Computed values

Crystal, Symmetry, Functional, Result
rhombohedral Tl₂Sr₂O₃, R-3m, DFT-r2SCAN, magnetic moment per atom 0.0 μB per atom
triclinic Na₂(BF₄)(BH₄), P1, DFT-r2SCAN, formation energy with respect to competing phases 14 meV/atom